Computed values

Compound, Symmetry, System, Functional, Remark, Result
Mn atom at the coherent Rh/Ru interface with Rh(111) ∥ Ru(0001), -, "1 solute per 0.75 nm², 1:1 surface unit cell match, twist angle 0°, Ru strain -0.6% and -0.6%", DFT (PBEsol), "the same calculation in r2SCAN missed its lab check; an idealized interface, with no sites tried inside the Ru; the conductor would break within itself first", "Rice-Wang change in work of separation per solute atom, solute on the Ru fracture surface (negative if embrittling) 1.03 eV"
tetragonal barium titanate, P4mm, "lanthanum incorporated on the titanium sublattice, using elemental reference phases for the atomic chemical potentials", rev-vdW-DF2 with HSE06 band edges, the perfect host is probably unstable at 0 K; not checked against measurements, formation energy with the Fermi level at midgap 2.81 eV; favored charge state for the Fermi level at the gap center -1 e
antipolar orthorhombic (Pbca) Hf0.5Zr0.5O2 with Zn on 9.38% of the cation sites and compensating vacancies on 4.69% of the O sites, -, "stress-free, one quasi-random Zr15Hf14Zn3O61 cell", r2SCAN+rVV10, -, effective coordination number of O 3.4; average bond length of O 2.126 Å
amorphous Si3N4 with 4.3 NH2 and 4.3 NH per nm², -, "reaction N-H* + Mo(NMe2)4 → N-Mo(NMe2)3* + HNMe2 (Mo(NMe2)4 = tetrakis(dimethylamido)molybdenum) at a full inhibitor layer of acetic acid (bound by AcOH + NH2* → C2H3O2* + NH3; 4.3 per nm²), less one molecule per cell,, 1.16 nm² cell", rev-vdW-DF2//r2SCAN+rVV10, not checked against measurements; its edge-sharing tetrahedra may be unusually reactive; its electronic state is in doubt; one patch of a glass that a learned potential made; the slab has a lower form, ΔEr for forming the adsorbed products from the non-interacting reactants 0.13 eV
alpha-quartz silica, -, "pair made of interstitial hydrogen and magnesium incorporated on the silicon sublattice, μ_tot(q = 0) = 1 μB, μ_tot(q = -1) = 0 μB", r2SCAN meta-GGA, such values missed their lab check, "E_rel (q = 0, from the q = -1 geometry) 0.71 eV; Huang–Rhys factor on the q = 0 potential energy surface, starting from the q = -1 structure 19; 1D effective phonon energy ħΩ, charge 0, 0/-1 CCD 23 meV; E_rel (q = -1, from the q = 0 geometry) 0.98 eV; Huang–Rhys factor on the q = -1 potential energy surface, starting from the q = 0 structure 28; 1D effective phonon energy ħΩ, charge -1, 0/-1 CCD 26 meV"
gas-phase reaction Ru(chd)(CO)2 + Si(OOH)(OSiH3)3 → RuH(OOSi(OSiH3)3)(chd)(CO)2, -, "second reactant: a molecular model of a hydroperoxide; surface modeled: silica; chd: 1,3-cyclohexadiene", PBE0-D3(BJ)//ωB97X-D3(BJ), "not checked against measurements; a species has a lower, rearranged form", enthalpy of reaction at 298 K -25.0 kJ/mol
CH2CCHC adsorbed on Al/Ir-terminated IrAl(110), -, -, rev-vdW-DF2, -, q_Bader(ads) -1.50 e; Δφ on adsorption at 1.02 nm² per adsorbate -0.31 eV; highest adsorbate normal-mode frequency (harmonic approximation) 3085 cm^-1
baddeleyite (zirconia), -, interstitial titanium, r2SCAN with HSE06 band edges, a lower state may be missing; less sure for a partly filled d or f shell; an unsure finite-size correction; the host's gap may be too narrow, charge-state transition level (4+/3+) referenced to the VBM 2.50 eV; charge-state transition level (4+/3+) under the CBM 2.71 eV
gaseous Ta(NtBu)Br2⁻, -, "singlet, anion of: dibromo(tert-butylimido)tantalum", ωB97X-D3(BJ), a ground state's spin is unsure, net Hirshfeld charge on the Ta atom 0.09 e; Hirshfeld charge on the NtBu ligand -0.45 e; Hirshfeld charge per Br atom -0.32 e
CH2OH(a) → CHOH(a) + H(a) on the Ir(211) facet, -, -, harmonic transition-state theory on r2SCAN+rVV10//rev-vdW-DF2, "the same calculation in rev-vdW-DF2 missed its lab check on barriers; no saddle, as the path falls straight to the products", "log10 of the forward rate constant in s⁻¹ at 200 °C 12.0; log10 of the forward rate constant in s⁻¹ at 300 °C 12.1; log10 of the forward rate constant in s⁻¹ at 400 °C 12.2; log10(k_rev/s⁻¹) at 300 °C, per site at unit coverages 5.5"
amorphous SiO2 on amorphous InGaZnO4, -, O atom (bonded to 1 Si at 1.61 Å and 1 In at 2.00 Å with an angle of 132°; 1.8 Å from the defect's centre; 0.9 Å into the amorphous SiO2 from the interface) at an O vacancy with added 2 H (charge +2; 1.0 Å into the amorphous SiO2 from the interface) in a stack, r2SCAN ΔSCF on HSE06 geometries, atoms' shifts narrowly missed their lab check; one small model of the interface; includes a wider rearrangement of the stack, O 1s core-level shift relative to the same atom in the defect-free structure 1.61 eV
"(Y, Ta)-codoped t-HfO2 (P42/nmc) with dopants on 3.12% and 3.12% of cation sites, respectively", -, "zero stress, one Hf30YTaO64 special quasirandom structure (SQS)", r2SCAN+rVV10, "this method missed its lab check; the cell is held, and may deform if free", mean static relative permittivity at constant strain 78.4; smallest eigenvalue of the static εr tensor at zero strain change 17.9; intermediate principal static dielectric constant (strain-clamped) 97.6; largest eigenvalue of the static dielectric tensor at fixed strain 119.6
gas-phase reaction SnEt4 + H2S → SnEt3(SH) + C2H6, -, -, transition-state theory on ωB97M-V//PBE0-D3(BJ), not checked against measurements; the barrier from the reactants' complex may be much higher, log10 of the rate per molecule in s⁻¹ at a co-reactant partial pressure of 100 Pa and 200 °C -13.1; log10 of the rate per molecule in s⁻¹ at a co-reactant partial pressure of 100 Pa and 300 °C -10.4; log10 of the rate per molecule in s⁻¹ at a co-reactant partial pressure of 100 Pa and 400 °C -8.4
"(CH3)2NNH2_ads → N(CH3)2_ads + NH2_ads on Mo2N(001) (β phase, Mo/N surface termination)", -, -, harmonic transition-state theory on r2SCAN+rVV10//rev-vdW-DF2, the same calculation in rev-vdW-DF2 missed its lab check on barriers, "log10 of the forward rate constant in s⁻¹ at 200 °C 10.9; log10 of the forward rate constant in s⁻¹ at 300 °C 11.3; log10 of the forward rate constant in s⁻¹ at 400 °C 11.6; log10(k_rev/s⁻¹) at 300 °C, per site at unit coverages -6.7; log₁₀ of the surface reaction probability per collision from the gas phase at 300 °C 0.0"
dipolar dissociation (DD) channel e⁻ + TaHCl → H⁻ + [TaCl]⁺ + e⁻ (gas phase), -, -, r2SCAN-D4//ωB97X-D3(BJ), not checked against measurements; a ground state's spin is unsure, reaction threshold energy from thermochemistry at 0 K 9.65 eV
low-density amorphous InGaZnO4 (5.53 g/cm³), -, "Ga atom (bonded to 4 O at 1.77 to 1.93 Å), defect-free quenched configuration #4", r2SCAN meta-GGA, such values missed their lab check; a learned potential made the glass, ⁷¹Ga quadrupolar coupling constant C_Q -25.9 MHz; quadrupole asymmetry parameter η 0.63
a-InGaZnO (In:Ga:Zn = 1:1:4), -, "O atom (bonded to 1 Ga and 3 Zn; 2.59 Å from the defect) at interstitial H (charge +1; as a hydroxyl; nearest metals Zn at 2.3 Å, Zn at 2.4 Å, Zn at 2.4 Å, Zn at 2.6 Å and Zn at 2.7 Å)", HSE06 on r2SCAN geometries, such values missed their lab check; a learned potential made the glass; includes a lasting rearrangement of the glass, NQCC C_Q for ¹⁷O 2.47 MHz
GaAs (F-43m) with Ge replacing 3.7% of the As atoms (8.1×10²⁰ cm⁻³), -, "periodically repeated neutral dopants, lattice constants fixed at the undoped r2SCAN values, no SOC", HSE06 on r2SCAN geometries, not checked against measurements, free-hole-to-acceptor ratio p/NA 1; calculated host Eg without dopants 1.318 eV
aqueous cleavage of the Si-O bond of SiF2-O in the ring SiF2O(SiH2O)4 (a cluster model of SiO2) by acid hydrolysis with H3O⁺, -, "associative attack at 1 molar etchant, with 3 more water molecules included explicitly", PBE0-D3(BJ)/SMD//B3LYP-D4, "this method missed its lab check; probably too high, as the hydronium must stay beside the bond", "ΔG‡(25 °C, largest rise from reactants or any earlier minimum) 76.6 kJ/mol; per-bond log10 TST rate (rate in s⁻¹) for 1 M etchant at T = 25 °C -0.6"
180° domain wall on the (10-10) plane in wurtzite BeO, -, IDB* in the zigzag configuration, LDA on r2SCAN+rVV10 geometries, not checked against measurements, wall energy 250 mJ/m²; areal energy barrier for rigid domain-wall motion by one step 530.0 mJ/m²
a-InGaZnO (In:Ga:Zn = 1:2:1), -, "Ga atom (bonded to 4 O; 3.89 Å from the defect) at an O vacancy (charge 0; the missing O was bonded to 2 Ga and 1 Zn; nearest metals Zn at 1.6 Å, Ga at 1.6 Å, Ga at 1.6 Å, Ga at 3.1 Å and Ga at 3.3 Å)", HSE06 on r2SCAN geometries, "such values missed their lab check; a learned potential made the glass; the sign means little, as η is near 1", ⁷¹Ga quadrupolar coupling constant C_Q 12.8 MHz
the aqueous cleavage of the Si-Si bond of SiH2(OH)-SiH(SiH3)2 (a cluster model of silicon) by OH⁻, -, "3 further explicit waters, etchant at 1 mol/L, direct path with no adduct", r2SCAN-D4/SMD//B3LYP-D4, this method missed its lab check, "complexation free energy at 25 °C (reactant complex minus separated reactants) -20.2 kJ/mol; free energy of the first transition state (Si–O bond formation, Si–Si bond breaking and hydrogen transfer) with respect to the isolated reactants at 25 °C 47.2 kJ/mol; free energy at 25 °C of the bond-cleaved intermediate with a new group on the centre, relative to the isolated reactants -31.8 kJ/mol; relative Gibbs energy of TS2 (hydrogen transfer, 25 °C, separated reactants as zero) -31.8 kJ/mol; G(product complex) − G(separated reactants) at 25 °C -92.7 kJ/mol"
"shorted HfO2-based FeCAP (Pca21 phase, (001) orientation) with NiSi2(001) electrodes terminated by silicon", -, "single-domain film of 8 cation layers, abrupt interfaces, fluorite NiSi2 coherently strained to the film, cubic fluorite as the polarization reference", r2SCAN+rVV10, this method missed its lab check; the electrode is strained by up to 6.7%; an electrode reconstructed; includes any change in the interface's bonding, "change in electron Schottky barrier height on polarization reversal (P away from minus toward the electrode) 0.30 eV; change in electron Schottky barrier height on polarization reversal, scaled to a thick film (P away from minus toward the electrode) 0.31 eV; λ_eff of the electrode/film interface 0.025 Å"
hydroxylated m-HfO2(-111) with 2.3 terminal and 2.3 bridging OH groups per nm², -, "reaction O-HfI3* + H2O → O-HfI2(OH)* + HI (co-reactant's ligand exchange; following O-H* + HfI4 → O-HfI3* + HI; the grafted Hf is bonded to two O and one OH of the surface), periodic surface cell, 1.31 nm²", ωB97M-V//r2SCAN+rVV10, r2SCAN+rVV10 missed its lab check on barriers; the barrier may be largely the molecule's release from another site, "activation barrier from the adsorbed state 1.45 eV; apparent activation energy (TS relative to the separated reactants) -0.23 eV; reverse barrier relative to an intermediate state 0.26 eV; ΔE‡_overall, largest rise from any state to a subsequent one, desorption step included 1.87 eV"
a-InGaZnO (In:Ga:Zn = 10:1:1), -, "In atom (bonded to 6 O; 2.50 Å from the defect) at an O vacancy holding two H (charge +2; as one H on metal and a hydroxyl; the missing O was bonded to 4 In; nearest metals In at 2.1 Å, In at 2.2 Å, In at 2.3 Å, In at 2.3 Å and In at 3.4 Å)", HSE06 on r2SCAN geometries, "such values missed their lab check, which had only other elements; a learned potential made the glass", QCC C_Q for In-115 -230 MHz
the reaction SiN(CH3)2* → N(CH3)2* + Si* on Si-terminated TiSi(210) (axes b < c < a), -, -, rev-vdW-DF2, this method missed its lab check, "intrinsic activation energy of the surface step, from the adsorbed reactant 0.83 eV"
dissociative electron attachment to gas-phase HCN yielding H⁻ and CN, -, parent molecule: hydrogen cyanide, PBE0-D3(BJ)//ωB97X-D3(BJ), not checked against measurements, reaction threshold energy from thermochemistry at 0 K 4.84 eV
4H-silicon carbide, P63mc, "pair made of interstitial hydrogen and phosphorus incorporated on the silicon sublattice, minimum-energy configuration at every charge state", DD-r2SCAN, not checked against measurements, "defect relaxation volume for q = 0 0.2 Å3; dE_f/dε for biaxial strain in the (001) plane, tension positive, q = 0 17 meV/%; strain derivative of the defect formation energy for uniaxial stress along [100] (tensile strain positive), charge state 0, minimum over defect orientations -2 meV/%; strain derivative of the defect formation energy for uniaxial stress along [100] (tensile strain positive), charge state 0, maximum over defect orientations 11 meV/%"
SiH3CH3 adsorbed on Si-terminated Mo3Si(110), -, -, RPBE//rev-vdW-DF2, the same calculation in rev-vdW-DF2 missed its lab check on binding energies, Gibbs adsorption energy within the harmonic approximation at 200 °C and 10 Pa 0.48 eV; Gibbs adsorption energy within the harmonic approximation at 300 °C and 10 Pa 0.74 eV; Gibbs adsorption energy within the harmonic approximation at 400 °C and 10 Pa 0.99 eV
C2H2* dissociation to CHC* + H* over ε-TaN(10-11) with N termination, -, -, optB88-vdW//rev-vdW-DF2, not checked against measurements, ΔE_rxn (species adsorbed separately) 0.06 eV
the reaction HCO* → CH* + O* on Ru(10-15), -, -, optB88-vdW//rev-vdW-DF2, the same calculation in rev-vdW-DF2 missed its lab check, "intrinsic activation energy of the surface step, from the adsorbed reactant 0.46 eV"
RuSi, Pm-3m, "(100) surface, outer planes as cut: Ru/Si/Ru/Si at depths of 0.0/1.5/2.9/4.4 Å", r2SCAN+rVV10//rev-vdW-DF2, not checked against measurements, surface energy (at mid-range chemical potentials) 3.44 J m-2